Simulation summary

LDA run on silver thallium indium iodide (Ag2TlInI4) (space group No. 97) finished: hole effective mass (harmonic mean over directions) = 0.434 m₀
revPBE+D3(BJ) run on ordered InAl0.5Ga0.5O3 (space group No. 146) finished: hole effective mass (harmonic mean over directions) = 1.741 m₀, mixing enthalpy with respect to R3c InAlO3 and R3c InGaO3 = 5.579 meV atom⁻¹
PBE run on barium hafnium telluride (BaHfTe3) (space group No. 62) (remark: doubtful: the gap is so narrow that the bands may be inverted) finished: hole effective mass (harmonic mean over directions) = 0.154 m₀
PBEsol run on MgLi2C2O6 (space group No. 2) (remark: doubtful) finished: hole effective mass (harmonic mean over directions) = 3.952 m₀
GLLB-SC run on 2H-MoTe2 (space group P63/mmc), sheet, 2 layers (remark: doubtful) finished: hole effective mass (harmonic mean over directions) = 0.665 m₀
r2SCAN run on spinel Sc2ZnS4 finished: hole effective mass (harmonic mean over directions) = 0.469 m₀
PBEsol run on SrMgO4 (space group P21/c) finished: hole effective mass (harmonic mean over directions) = 2.541 m₀, isotropic shear modulus μ (Hill approximation) = 48.39 GPa, polycrystalline Young's modulus (Hill) = 125.7 GPa, maximum phonon frequency at Γ (simulation cell) = 915.5 cm⁻¹, Hill-averaged Poisson ratio = 0.299, longitudinal wave velocity of the polycrystalline aggregate = 6.414 km/s
PBE run on LiGaAsI (space group R3m) (remark: doubtful) finished: hole effective mass (harmonic mean over directions) = 0.160 m₀
PBEsol run on ordered Hf0.25Zr0.75O2 (space group No. 38) (remark: doubtful) finished: hole effective mass (harmonic mean over directions) = 1.630 m₀
LDA run on Sb2SeTe2 (space group No. 160), freestanding sheet, 1-layer-thick film finished: hole effective mass (harmonic mean over directions) = 0.293 m₀
WC run on MgZnCl4 (space group C2/m) (remark: doubtful) finished: hole effective mass (harmonic mean over directions) = 1.335 m₀
LDA run on indium gallium oxide (InGaO3) (space group No. 161) finished: hole effective mass (harmonic mean over directions) = 1.573 m₀
r²SCAN+rVV10 run on SnPtS2Se2 (space group C2/m) finished: hole effective mass (harmonic mean over directions) = 0.368 m₀
PBE run on TiZrPbSrO6 (space group No. 25) finished: hole effective mass (harmonic mean over directions) = 0.588 m₀, isotropic shear modulus μ (Hill approximation) = 45.23 GPa, polycrystalline Young's modulus (Hill) = 118.2 GPa, maximum phonon frequency at Γ (simulation cell) = 759.0 cm⁻¹, Hill-averaged Poisson ratio = 0.306, longitudinal wave velocity of the polycrystalline aggregate = 5.057 km/s
PBEsol run on barium tin lead oxide (Ba4SnPbO8) (space group No. 65) (remark: doubtful) finished: hole effective mass (harmonic mean over directions) = 1.591 m₀
rev-vdW-DF2 run on GeSn2S3Se3 (space group Cm), sheet, 1 layer finished: hole effective mass (harmonic mean over directions) = 0.651 m₀